DFT results

Calculations on an In atom (bonded to 5 O; 3.55 Å from the defect) at an O vacancy (charge 0; the missing O was bonded to 2 In and 1 Ga; nearest metals In at 1.9 Å, In at 2.1 Å, Ga at 2.2 Å, In at 3.6 Å and In at 3.6 Å) in amorphous In-Ga oxide (In:Ga = 2:1) with r2SCAN (remark: such values missed their lab check, which had only other elements; a learned potential made the glass; it may ionize in a larger cell) yield a ¹¹⁵In NMR quadrupolar coupling parameter C_Q of 228 MHz and a quadrupolar asymmetry parameter ηQ of 0.50.